Simulation summary

CCSD(T)//PBE0-D3(BJ) run on the gas-phase reaction AlHMe2 + HF → AlHMeF + CH4 finished: reaction enthalpy at 298 K = -195.2 kJ/mol
HSE06 (relaxed in HSE06) run on V_OH defect (one H inside an O vacancy) in a-In-Ga-Zn-O with In:Ga:Zn = 2:3:1, Fermi level at the conduction band minimum, against ½O2 and ½H2 (remark: a learned potential made the glass; not checked against measurements; some of its traps are shallow in r2SCAN, and may ionise in a larger cell) finished: standard deviation over sites of the formation energy (charge -1) = 0.58 eV